Computed values

Sr2TiRuO6 (P4/mmm) was studied in LDA, where its density equals 6.068 g/cm³, its mean distance to the nearest neighbour equals 2.077 Å, its lattice constant a equals 5.491 Å, its lattice constant c equals 3.814 Å and its mean distance from the Ru site to its 6 nearest neighbours equals 1.940 Å.
Within LDA, cubic molybdenum monocarbide is found to have a density of 8.916 g/cm³, a mean distance to the nearest neighbour of 2.158 Å, a lattice constant a of 4.316 Å and a mean distance from the Mo site to its 6 nearest neighbours of 2.158 Å. As measured, MoC (Fm-3m) has a density of 9.15 g/cm³ (fcc) and a = 4.273 Å (Fm-3m, 298 K).
bismuth monotelluride (Fm-3m) (+1.5% biaxial strain in the (110) plane) was studied in PBE, where its density equals 8.057 g/cm³, its mean distance to the nearest neighbour equals 3.242 Å, its shortest distance from Bi to its first shell of neighbours equals 3.242 Å, its longest distance from Bi to its first shell of neighbours equals 3.301 Å and its strain normal to the (110) plane equals -2.160 %. Experimentally, unstrained BiTe (tsumoite, P-3m1) has a density of 8.16 g/cm³ (natural mineral, directly measured).
HfTiN2 (P-6m2) was studied in PBE, where its density equals 9.857 g/cm³, its mean distance to the nearest neighbour equals 2.192 Å, its lattice constant a equals 3.061 Å, its lattice constant c equals 5.281 Å and its mean distance from the Ti site to its 6 nearest neighbours equals 2.177 Å.
ordered ZnS0.5Se0.5 (P-4m2) was studied in PBEsol, where its density equals 4.830 g/cm³, its mean distance to the nearest neighbour equals 2.361 Å, its lattice constant a equals 3.888 Å, its lattice constant c equals 5.499 Å and its shortest distance from Zn to another atom equals 2.339 Å.
Within PBE, Ca2ZrTiO6 (P4/mmm) is found to have a density of 4.042 g/cm³, a mean distance to the nearest neighbour of 2.142 Å, a lattice constant a of 5.661 Å, a lattice constant c of 4.041 Å and a mean distance from the Ca site to its 12 nearest neighbours of 2.840 Å.
Within PBEsol, Cu2InGaO4 (C2/m) is found to have a density of 6.382 g/cm³, a mean distance to the nearest neighbour of 1.892 Å, a lattice constant a of 11.60 Å, a lattice constant b of 3.122 Å, a lattice constant c of 5.459 Å and a β of the conventional cell of 98.57 °.
chromium phosphide (P6_3/mmc) was studied in PBE, where its density equals 5.578 g/cm³, its mean distance to the nearest neighbour equals 2.328 Å, its lattice constant a equals 3.084 Å, its lattice constant c equals 5.997 Å and its mean distance from the P site to its 6 nearest neighbours equals 2.328 Å. As measured, CrP (Pnma) has a density of 5.49 g/cm³ (theoretical density).